Formula & Space group & Theory & Refractive index at long wavelengths & Electronic permittivity & Refractive index at 589 nm & Birefringence at long wavelengths & Birefringence at 589 nm & Onset of direct absorption at 1 per μm [eV] \\
\hline
K3TlCo2F9 & No. 164 & r²SCAN+U shifted to the HSE06 gap & 1.71 & 2.93 & 1.77 & 0.072 & 0.064 & 1.32 \\